## amorphous multicomponent oxide with In, Ga and Zn cations in a mole ratio of 1:1:2, Zn atom (bonded to 4 O at 1.84 to 2.05 Å), quenched, defect-free, sample ID 6
HSE06 on r²SCAN geometries results
remark: such values missed their lab check; a learned potential made the glass
C_Q (e²qQ/h) of ⁶⁷Zn: 26.8 MHz

## amorphous multicomponent oxide with In, Ga and Zn cations in a mole ratio of 5:1:6, Zn atom (bonded to 4 O; 2.80 Å from the defect) at an O vacancy (charge +2; the missing O was bonded to 1 In, 1 Ga and 2 Zn; nearest metals In at 2.2 Å, Zn at 2.6 Å, Zn at 2.8 Å, Ga at 2.9 Å and Zn at 3.0 Å)
HSE06 on r²SCAN geometries results
remark: such values missed their lab check; a learned potential made the glass; the structure isn't a minimum in HSE06
C_Q (e²qQ/h) of ⁶⁷Zn: 30.7 MHz

## a-InZnO (In:Zn = 1:1), Zn atom (bonded to 4 O; 3.68 Å from the defect) at an O vacancy holding one H (charge -1; as H on metal; the missing O was bonded to 1 In and 3 Zn; nearest metals Zn at 1.8 Å, Zn at 2.1 Å, In at 2.2 Å, Zn at 2.4 Å and Zn at 3.3 Å)
r²SCAN results
remark: such values missed their lab check; a learned potential made the glass; it may ionize in a larger cell; metals trap two of the electrons, and in HSE06 such forms are almost never as stable as charge +1
C_Q (e²qQ/h) of ⁶⁷Zn: -14.2 MHz
electric field gradient asymmetry parameter: 0.64

## amorphous multicomponent oxide with In, Ga and Zn cations in a mole ratio of 2:1:2, Zn atom (bonded to 4 O; 3.75 Å from the defect) at an O vacancy (charge 0; the missing O was bonded to 1 In, 1 Ga and 1 Zn; nearest metals Zn at 1.7 Å, In at 1.8 Å, Ga at 2.4 Å, Zn at 2.9 Å and In at 3.2 Å)
r²SCAN results
remark: such values missed their lab check; a learned potential made the glass
C_Q (e²qQ/h) of ⁶⁷Zn: -17.2 MHz
electric field gradient asymmetry parameter: 0.62

## amorphous In-Ga-Zn oxide (In:Ga:Zn = 2:1:1), Zn atom (bonded to 4 O at 1.87 to 2.30 Å), defect-free, quenched sample 6
r²SCAN results
remark: such values missed their lab check; a learned potential made the glass; the sign means little, as η is near 1
C_Q (e²qQ/h) of ⁶⁷Zn: -37.6 MHz
electric field gradient asymmetry parameter: 0.95

## amorphous multicomponent oxide with In, Ga and Zn cations in a mole ratio of 4:1:1, Zn atom (bonded to 4 O; 3.90 Å from the defect) at interstitial H (charge -1; as H on metal; nearest metals In at 1.9 Å, Zn at 2.0 Å, In at 2.0 Å, Ga at 3.2 Å and In at 3.5 Å)
r²SCAN results
remark: such values missed their lab check; a learned potential made the glass; usually not the lowest form at this charge
C_Q (e²qQ/h) of ⁶⁷Zn: 47.1 MHz
electric field gradient asymmetry parameter: 0.51

## a-InGaZnO$_{4}$ at a low density of 5.24 g/cm³, Zn atom (bonded to 4 O; 2.76 Å from the defect) at an O vacancy (charge +2; the missing O was bonded to 3 In and 1 Zn; nearest metals In at 2.4 Å, In at 2.6 Å, Zn at 2.8 Å, In at 3.2 Å and Zn at 3.3 Å)
r²SCAN results
remark: such values missed their lab check; a learned potential made the glass; includes a lasting rearrangement of the glass
C_Q (e²qQ/h) of ⁶⁷Zn: 27.0 MHz
electric field gradient asymmetry parameter: 0.72

## a-InZnO (In:Zn = 1:3), Zn atom (bonded to 3 O; to 4 O without the defect; 1.78 Å from the defect) at an O vacancy (charge 0; the missing O was bonded to 1 In and 3 Zn; nearest metals Zn at 1.8 Å, Zn at 1.8 Å, Zn at 1.8 Å, In at 2.2 Å and Zn at 3.1 Å)
LAK on r²SCAN geometries results
remark: such values missed their lab check; a learned potential made the glass; includes a lasting rearrangement of the glass
C_Q (e²qQ/h) of ⁶⁷Zn: 15.5 MHz

## amorphous multicomponent oxide with In, Ga and Zn cations in a mole ratio of 5:1:3, Zn atom (neighbours O at 1.93, 1.97, 2.01 and 2.02 Å; nearest metal In at 3.05 Å; 2.17 Å from the defect) at interstitial H (charge +1; as a hydroxyl; nearest metals Zn at 2.2 Å, Ga at 2.5 Å, In at 2.7 Å, In at 2.7 Å and In at 2.7 Å)
r²SCAN results
remark: such values missed their lab check; a learned potential made the glass; the structure isn't a minimum in HSE06
C_Q (e²qQ/h) of ⁶⁷Zn: -18.5 MHz
electric field gradient asymmetry parameter: 0.39

## amorphous multicomponent oxide with In, Ga and Zn cations in a mole ratio of 1:3:6, Zn atom (bonded to 4 O; 3.64 Å from the defect) at interstitial H (charge -1; as a hydroxyl; nearest metals Ga at 2.3 Å, Zn at 2.4 Å, Zn at 2.7 Å, Zn at 2.8 Å and In at 3.0 Å)
HSE06 on r²SCAN geometries results
remark: such values missed their lab check; a learned potential made the glass; metals trap two of the electrons, and in HSE06 such forms are almost never as stable as charge +1
C_Q (e²qQ/h) of ⁶⁷Zn: 21.6 MHz

## amorphous multicomponent oxide with In, Ga and Zn cations in a mole ratio of 1:3:2, Zn atom (bonded to 5 O at 1.91 to 2.22 Å), quenched, defect-free, sample ID 3
LAK on r²SCAN geometries results
remark: such values missed their lab check; a learned potential made the glass
C_Q (e²qQ/h) of ⁶⁷Zn: -16.9 MHz

## amorphous Ga-Zn oxide (Ga:Zn = 1:2), Zn atom (with a share of the trapped electrons; neighbours O at 2.00, 2.01 and 2.04 Å; nearest metal Ga at 2.36 Å; 4.55 Å from the defect) at interstitial H (charge -1; as a hydroxyl; nearest metals Ga at 2.3 Å, Ga at 2.5 Å, Ga at 2.6 Å, Zn at 3.1 Å and Zn at 3.1 Å)
LAK on r²SCAN geometries results
remark: such values missed their lab check; a learned potential made the glass; metals trap two of the electrons, and in HSE06 such forms are almost never as stable as charge +1
C_Q (e²qQ/h) of ⁶⁷Zn: -24.7 MHz
electric field gradient asymmetry parameter: 0.51